DFT results

Within r²SCAN+U, SrVF5 in C2/c, No. 15 is found to have a DOS effective mass m_d* of the conduction band of 21 m_e, an effective density of states for electrons at room temperature of 2.4e+21 cm⁻³, an energy separation to the next conduction band of the same spin of 1.19 eV, a hole density-of-states effective mass of 40 m_e, a valence-band effective DOS at room temperature of 6.4e+21 cm⁻³ and a separation of the two highest valence bands in the VBM spin channel of 0.29 eV.
Within r²SCAN+rVV10, ordered W0.75Mo0.25SeS in P-6m2, No. 187 is found to have a DOS effective mass m_d* of the conduction band of 1.5 m_e, an effective density of states for electrons at room temperature of 4.7e+19 cm⁻³, a gap to the next-higher conduction band of 0.00 eV, a hole effective mass m_p* of 0.91 m_e, a hole density-of-states effective mass of 0.82 m_e and a valence-band effective DOS at room temperature of 1.9e+19 cm⁻³.
Ra2MnPaO6 in I4/mmm, No. 139 was studied in r²SCAN+U, where its DOS effective mass m_d* of the conduction band equals 4.0 m_e, its effective density of states for electrons at room temperature equals 2e+20 cm⁻³, its energy separation to the next conduction band of the same spin equals 1.07 eV, its hole effective mass m_p* equals 1.2 m_e, its hole density-of-states effective mass equals 3.2 m_e and its valence-band effective DOS at room temperature equals 1.4e+20 cm⁻³.
BaSrSiS4 in P2_1/m, No. 11 was studied in r²SCAN+rVV10, where its DOS effective mass m_d* of the conduction band equals 1.7 m_e, its effective density of states for electrons at room temperature equals 5.4e+19 cm⁻³, its gap to the next-higher conduction band equals 0.39 eV, its hole effective mass m_p* equals 1.2 m_e, its hole density-of-states effective mass equals 3.0 m_e and its valence-band effective DOS at room temperature equals 1.3e+20 cm⁻³.
AcHgH2F8 in P-1, No. 2 was studied in r²SCAN, where its DOS effective mass m_d* of the conduction band equals 16 m_e, its effective density of states for electrons at room temperature equals 1.6e+21 cm⁻³, its energy separation to the next conduction band of the same spin equals 3.57 eV, its hole effective mass m_p* equals 8.4 m_e, its hole density-of-states effective mass equals 9.2 m_e and its valence-band effective DOS at room temperature equals 7e+20 cm⁻³.
Within r²SCAN, NaBiWMoO8 in I-4, No. 82 is found to have a DOS effective mass m_d* of the conduction band of 5.4 m_e, an effective density of states for electrons at room temperature of 3.2e+20 cm⁻³, a gap to the next-higher conduction band of 0.89 eV, a hole effective mass m_p* of 1.6 m_e, a hole density-of-states effective mass of 3.6 m_e and a valence-band effective DOS at room temperature of 1.7e+20 cm⁻³.
FrPdF3 in Pm-3m, No. 221 was studied in r²SCAN, where its DOS effective mass m_d* of the conduction band equals 4.4 m_e, its effective density of states for electrons at room temperature equals 2.3e+20 cm⁻³, its energy separation to the next conduction band of the same spin equals 0.59 eV, its hole effective mass m_p* equals 1.1 m_e, its hole density-of-states effective mass equals 10 m_e and its valence-band effective DOS at room temperature equals 8.2e+20 cm⁻³.
Within r²SCAN+rVV10, C26H10F2N4S2 in P-1 is found to have a DOS effective mass m_d* of the conduction band of 2.6 m_e, an effective density of states for electrons at room temperature of 1.1e+20 cm⁻³, a gap to the next-higher conduction band of 2.32 eV, a hole effective mass m_p* of 3.3 m_e, a hole density-of-states effective mass of 4.5 m_e and a valence-band effective DOS at room temperature of 2.4e+20 cm⁻³.